Simulation summary

Within r²SCAN, β-La is found to have a K0 of 23 GPa. In experiments on it, the bulk modulus is 24.8 GPa (fcc).